beta-trisilicon tetranitride (#176), C-on-Si substitution adjacent to a Ge-on-Si substitution, charge +1, spin 1/2, about C1 symmetry, nucleus: C with 3 N at 1.38 to 1.40 Å, part of the defect, 2.55 Å from the atom with the most spin | PBEsol on HSE06 geometries | isotropic HFCC for ¹³C: 0.07 MHz | b(¹³C) (where A∥ = a + 2b): 0.62 MHz | spin density integrated over the atom's Voronoi cell: -0.002 electrons
interstitial H at the interfaces of SiO2 on both polar surfaces of Al0.25Ga0.75N, 2.4 Å into the amorphous SiO2 from interface 1, the metal face, (0001), of Al0.25Ga0.75N against SiO2, bonded to 1 O at charge +1, bonded to 1 Al + 1 Si at charge -1 | HISS (remark: one site in one model; the H stays a proton, with its electrons on the stack's own atoms; its depth differs with its charge; the same calculation in HSE06 missed its lab check) | effective correlation energy U (negative for negative-U behavior), charge state 0: -2.15 eV
gas-phase reaction [InMeCl2]2 → 2 InMeCl2 | a collision-limit estimate on ωB97M-V//PBE0-D3(BJ) (remark: not checked against measurements) | log10 of an upper bound on the high-pressure rate constant in s⁻¹ at 200 °C: 4.7 | log10 of an upper bound on the high-pressure rate constant in s⁻¹ at 300 °C: 7.3 | log10 of an upper bound on the high-pressure rate constant in s⁻¹ at 400 °C: 9.1
WSi2 (tungsten silicide) (#139), C interstitial, another low site, C next to 2 W and 4 Si, 1.61 Å from the nearest ideal W site | r2SCAN meta-GGA | closest C-W contact: 1.89 Å | closest C-Si contact: 2.13 Å
Ge–N bond breaking by HF2⁻(aq) in the GeF3-NHGe(OH)3 cluster model of an oxidized Ge nitride surface, 3 further explicit waters, etchant at 1 mol/L, an alternative to the lowest path found, associative path | ωB97M-V/SMD//B3LYP-D4 (remark: this method missed its lab check; rough, as a constrained structure stands in for a saddle) | Gibbs energy of activation at 25 °C taken as the largest increase from the reactants or any preceding minimum: 48.1 kJ mol⁻¹
Ge4SeS3 (P-1), F on S's site, an ordered alloy, on the 2i site with 3 Ge neighbours at a mean 2.44 Å | r²SCAN+rVV10 with HSE06 band edges (remark: such peaks were too low in GaN; this method missed its lab check on levels) | emission peak energy for radiative electron capture in charge state 0: 0.63 eV
RhAl (rhodium aluminide) (#221), In impurity, rich limits set by the pure elements or spontaneous vacancies, ignoring other compounds | RPBE on r²SCAN geometries (remark: the same calculation in r2SCAN missed its lab check) | equilibrium activation energy for diffusion by the Al vacancy mechanism, relative to its most stable site (Rh-rich limit): 1.77 eV | Al-rich equilibrium activation enthalpy of diffusion via V_Al, with its most stable site as the zero of energy: 3.35 eV
interstitial O near the interface of amorphous Al2O3 on amorphous In3GaZn2O8, 6.2 Å into the amorphous In3GaZn2O8 from interface 2, bonded to 1 In + 2 O at charge +2, bonded to 2 In + 1 Zn at charge -2 | HISS (remark: one site in one model; not converged with the cell's size; the same calculation in HSE06 missed its lab check) | effective correlation energy U (negative for negative-U behavior), charge state +1: 0.04 eV
adsorbate-free AlN(10-10), ordered monolayer of the phosphonic acid C11H25O3P (R-PO(OH)2 → RPO3H* + H*, R = undecyl, H* on a surface anion), 4.32 molecules per nm², 2 per cell | rev-vdW-DF2 (remark: protons moved, so the layer isn't quite the equation's product; the molecules pull a cation off the surface, and may etch it) | number of gauche dihedrals in the tail chains: 0 per cell | average number of molecule–surface bonds: 3 per molecule | average distance from the adsorbate's O to the surface Al atoms it is bonded to: 1.84 Å
gaseous SeH(NHtBu), name: (tert-butylamido)hydridoselenium | ωB97M-V without VV10//ωB97X-D3(BJ) | permanent dipole moment: 1.64 D
C substituting for Si near the SiO2/4H-SiC interfaces on the (0001) and (000-1) faces, model 3, 1.6 Å into the 4H-SiC from interface 2, the C face, (000-1), of 4H-SiC against SiO2, at a site bonded to 4 C | HSE06 hybrid DFT (remark: one site in one model; this method missed its lab check; includes rebonding) | configuration-coordinate difference ΔQ between the +2 and 0 charge states: 4.0 amu^½ Å
α-cristobalite SiO2(101) with 4.9 single silanols per nm², band of the Hf-O stretch of O bonded to Hf and Zr (mixed with the Zr-O stretch of O bonded to Hf and Zr; one mode per cell) at the reacting site after the step Zr-O-H* + HfCl4 → Zr-O-HfCl3* + HCl (earlier: ZrCl4 binds at O-H and loses Cl as HCl, then H2O replaces the grafted group's Cl with OH, releasing HCl (three times)), 1.6 nm² cell | r²SCAN+rVV10 (remark: the product may have lower forms; less sure, as it couples to atoms that were held) | band composition (share of the assigned motion): 40 %
N2 adsorbed on bare GaAs(110), coverage 0.74 per nm², intact | RPBE-D3//r²SCAN+rVV10 (remark: the same calculation in r2SCAN+rVV10 missed its lab check) | E_ads (negative for stable adsorption): -0.11 eV
Si46N32C26H28 model of a-SiCN:H at 21 at% H, reaction Si-H + H2 → Si-H + H2 of one molecule with one Si-H bond, lowest found in a search over such bonds | r²SCAN on r²SCAN+rVV10 geometries (remark: barely checked against measurements; the glass is a bond-switching model; this glass's gap and easiest reactions may be those of defects; probably about 0.2 eV too low, to judge by coupled cluster on molecules) | energy of the transition state with respect to the separated reactants (free molecule and glass): 2.28 eV
Cl/Si0.5Ge0.5(100)-(2×1) at a coverage of one Cl on each dimer atom, etch step (*Ge)(*Si)GeCl2 + HCl(g) → (*Ge)GeCl3 + *SiH (HCl breaking the Ge-Si back bond; once the site has reacted with 1 HCl), at the Ge that starts bonded to Cl at 2.17, Cl at 2.18, Si at 2.41 and Ge at 2.45 Å, whose 2.41 Å bond breaks, 1.22 nm² cell | transition-state theory on HSE06-D3(BJ)//r²SCAN+rVV10 with a CCSD(T) cluster correction (remark: r2SCAN+rVV10 missed its lab check on barriers; a lower path may exist; includes the strain of a crowded layer; one random arrangement of the alloy) | log10 of the elementary-step rate per free surface site in s⁻¹ from the gas at p = 1 Torr and T = 25 °C: -33.1 | log10 of the elementary-step rate per free surface site in s⁻¹ from the gas at p = 1 Torr and T = 250 °C: -17.8 | log10 of the elementary-step rate per free surface site in s⁻¹ from the gas at p = 1 Torr and T = 600 °C: -9.5 | log10 of the forward rate constant (s⁻¹) at 25 °C, starting from the adsorbed reactant: -26.5 | log10 of the forward rate constant (s⁻¹) at 250 °C, starting from the adsorbed reactant: -10.3
MgO (magnesium monoxide), N-on-O substitution adjacent to a Ti-on-Mg substitution, charge -1, spin 1, about C2 symmetry, nucleus: O with 6 Mg at 2.09 to 2.12 Å, 4.71 Å from the atom with the most spin, mean of 4 alike | HSE06 hybrid DFT | ¹⁷O principal hyperfine coupling constant (smallest in magnitude): -0.26 MHz | principal component of A(¹⁷O) with the second-largest magnitude: -0.28 MHz | principal component of A(¹⁷O) with the largest absolute value: -0.65 MHz | core-polarization contribution to the ¹⁷O isotropic hyperfine coupling constant: 0.02 MHz
near-interfacial oxygen vacancy in the SiO2/Si(001) system, 0.1 Å into the Si from interface 1, total charge 0, reaction: Si-Si + HCl → Si-Cl + H-Si | HSE06 hybrid DFT (remark: one path at one site in one model; not checked against measurements) | relative energy of the initial state (zero: separated neutral site and HCl gas molecule): 0.10 eV | E_TS − E(site⁰) − E(HCl, gas): 1.33 eV | energy of the final state with respect to the neutral site plus free HCl: 0.43 eV
c-diindium trioxide, Na-on-In substitution, C2-symmetric In site, charge -2, no free-carrier scattering | HSE06 (partly with r²SCAN force constants) + T-matrix and Boltzmann transport (remark: the same calculation in r2SCAN missed its lab check on dopants that give free carriers; the defect's scattering is probably a little low; the change in the bonds probably reaches beyond the atoms calculated) | κ_lat(300 K) at a defect concentration of 1×10¹⁷ cm⁻³: 12.8 W/mK | lattice thermal conductivity at 300 K for a defect concentration of 1 × 10¹⁸ cm⁻³: 12.7 W/mK | 300 K lattice thermal conductivity at a defect density of 1E19 cm-3: 12.6 W/mK | κ_latt(300 K) at a defect concentration of 1×10²⁰ cm⁻³: 11.7 W/mK | lattice thermal conductivity at 300 K for a defect concentration of 1 × 10²¹ cm⁻³: 8.17 W/mK
outward diffusion of B at the stepped Ir(211) surface, 1.4 B atoms/nm², from its most stable site 2.15 to 4.3 Å deep to that up to 2.15 Å deep | r²SCAN+rVV10 + harmonic transition-state theory on rescaled rev-vdW-DF2 geometries and vibrations (remark: not checked against measurements) | log₁₀ rate constant (s⁻¹) at 200 °C: -4.4 | log₁₀ rate constant (s⁻¹) at 300 °C: -1.3 | log₁₀ rate constant (s⁻¹) at 400 °C: 0.9
amorphous Ga-Zn oxide (Ga:Zn = 5:1), Ga atom (bonded to 4 O at 1.82 to 1.86 Å), defect-free, quenched sample 8 | LAK on r²SCAN geometries (remark: such values missed their lab check; a learned potential made the glass; the sign means little, as η is near 1) | ⁷¹Ga quadrupole coupling C_Q (eQV_zz/h): -15.4 MHz
amorphous In-Zn oxide (In:Zn = 2:1), In atom (bonded to 6 O; 3.93 Å from the defect) at an O vacancy (charge 0; the missing O was bonded to 3 In; nearest metals In at 1.7 Å, In at 2.1 Å, In at 3.4 Å, In at 3.6 Å and In at 3.8 Å) | r2SCAN meta-GGA (remark: not checked against measurements; a learned potential made the glass; it may ionize in a larger cell; with the core hole its sign may differ) | In 1s XPS binding energy shift (initial-state approximation) referenced to the mean of all In sites in the defect-free film: -0.09 eV | In 1s binding energy shift in the initial-state approximation, relative to the same atom without the defect: 0.07 eV
amorphous In-Ga-Zn oxide (In:Ga:Zn = 2:1:3), In atom (bonded to 6 O; 3.60 Å from the defect) at interstitial H (charge +1; as a hydroxyl; nearest metals Zn at 2.3 Å, Ga at 2.5 Å, Ga at 2.6 Å, In at 2.6 Å and In at 2.9 Å) | LAK on r²SCAN geometries (remark: such values missed their lab check, which had only other elements; a learned potential made the glass; the sign means little, as η is near 1) | ¹¹⁵In nuclear quadrupole coupling constant (C_Q): -177 MHz
fluorine interstitial defect in amorphous In-Ga-Zn oxide of metal composition In:Ga:Zn = 1:3:6, mean over sites | HSE06 (relaxed in HSE06) (remark: a learned potential made the glass; not checked against measurements; a lower hop is often missed; one hop doesn't show how mobile it is) | minimum hopping barrier E_b of F in charge state -1: 0.83 eV
atomic N adsorbed on Rh(111) precovered with 1.9 acac per nm², 1.57 nm² cell, acac: acetylacetonate | r²SCAN+rVV10//rev-vdW-DF2 (remark: the same calculation in rev-vdW-DF2 missed its lab check on clean surfaces; the slab's lower magnetic state isn't used; the clean surface's cell may differ in width) | change in adsorption energy relative to the clean surface (positive = weaker binding): 0.00 eV
tetragonal strontium titanium trioxide (#140), Hg-on-Ti substitution, net spin 0 μB at charge +2 and 1 μB at charge +1 | HSE06 hybrid DFT (remark: one charge is never the lowest (negative U); depends on the cell's size; may include a distortion of the host itself) | E(+/2+) - E_VBM: 1.12 eV | E_CBM - E(+/2+): 2.23 eV
dissociation of adsorbed SiHCl3 into adsorbed SiCl3 and adsorbed H on the Si-terminated (011) surface of IrSi (b < a < c setting) precovered with 5.1 F per nm², 1.57 nm² cell | harmonic transition-state theory on optB88-vdW//rev-vdW-DF2 (remark: the same calculation in rev-vdW-DF2 missed its lab check on clean surfaces' barriers; may be too fast, as any rise to the separated fragments isn't counted) | lg(k_fwd/s⁻¹) at 200 °C: 7.9 | lg(k_fwd/s⁻¹) at 300 °C: 8.7 | lg(k_fwd/s⁻¹) at 400 °C: 9.2
amorphous InGaZnO_x (In/Ga/Zn molar ratio 1/4/1), In atom (bonded to 6 O at 2.04 to 2.61 Å), defect-free, quenched sample 6 | r²SCAN with semicore states (remark: such values missed their lab check, which had only other elements; a learned potential made the glass) | ¹¹⁵In nuclear quadrupole coupling constant (C_Q): 265 MHz
sapphire (aluminum(III) oxide), La-on-Al substitution adjacent to the Cu interstitial, charge +3, spin 1, about C1 symmetry, nucleus: Cu with 6 O at 1.87 to 1.93 Å and 1 Al at 2.27 Å, part of the defect and with the most spin | PBEsol on HSE06 geometries (remark: transition-metal guests' couplings missed their lab check; the orbital term is left out, and may be large) | axial hyperfine parameter b of copper-63 (A∥ = a_iso + 2b): -8.97 MHz
GaN (gallium mononitride), Fe-on-Ga substitution adjacent to a N vacancy defect, in its lowest form at each charge | HSE06 hybrid DFT (remark: not checked against measurements) | defect relaxation volume for q = 0: -1.7 Å³ | rate of change of formation energy with (001) in-plane biaxial tensile strain at charge 0: 12 meV/% | strain derivative of the defect formation energy under uniaxial tension along [100], charge state 0: 4 meV/%
V2N (divanadium nitride) (#162), Hf-on-vanadium substitution, rich limits set by the pure elements or spontaneous vacancies, ignoring other compounds | optB86b-vdW on r²SCAN geometries (remark: not checked against measurements) | dissolution energy of Hf from bulk Hf (V-rich): 0.35 eV | dissolution energy of Hf from bulk Hf (N-rich): -1.29 eV
InP (indium monophosphide) (#216), Cd substituting for In at the P core of a 90° Shockley partial, Burgers vector 1/6⟨112⟩, line along ⟨110⟩, glide plane (111), core structure: glide set, with the double-period reconstruction, one defect per 16.7 Å of line | HSE06 on r²SCAN geometries (remark: the same calculation in r2SCAN missed its lab check in Si; includes the potential of a charged line, which depends on the cell) | segregation energy to the dislocation with E_F at VBM + 0.55 eV, sign chosen so that positive means attraction: 0.62 eV | segregation energy to the dislocation with E_F at VBM + 1.35 eV, sign chosen so that positive means attraction: 0.62 eV
amorphous In-Zn oxide (In:Zn = 1:5), O atom (bonded to 4 Zn at 1.93 to 2.03 Å), defect-free, quenched sample 3 | LAK on r²SCAN geometries (remark: such values missed their lab check; a learned potential made the glass) | electric quadrupole coupling constant C_Q of the O-17 nucleus: 2.84 MHz